Ga₂Zr₅N₃ (R3̄m)
functional: r2SCAN meta-GGA
bulk modulus: 170 GPa

Sm₂PdO₄ (Cmce)
functional: HSE06 hybrid DFT
remark: 4f levels left out
calculated band gap: 1.7 eV

RbTlS₄ (P1)
functional: r2SCAN+rVV10
formation energy: -0.5 eV per atom

Sc2CuSi3 (Fmmm), (110) surface
functional: r2SCAN meta-GGA
surface energy: 1.3 J/m²